Computed values

a-InGaZnO4 model prepared by cooling at 3 K/ps, In atom (neighbours O at 2.12, 2.13, 2.14, 2.15, 2.27 and 2.32 Å; nearest metal Ga at 3.18 Å; 4.86 Å from the defect) at an O vacancy (charge +1; the missing O was bonded to 2 In and 1 Zn; nearest metals Zn at 1.9 Å, In at 2.0 Å, In at 2.0 Å, Ga at 3.3 Å and Zn at 3.6 Å)
functional: LAK on r2SCAN geometries
remark: not checked against measurements; a learned potential made the glass; the isotropic part lacks core polarization; this form is never the stable one in HSE06
isotropic hyperfine constant A_iso of ¹¹⁵In: 121 MHz
principal ¹¹⁵In hyperfine coupling constant of least magnitude: 116 MHz
A_mid(¹¹⁵In) (hyperfine principal value of intermediate magnitude): 117 MHz
principal value of A(¹¹⁵In) with the largest magnitude: 131 MHz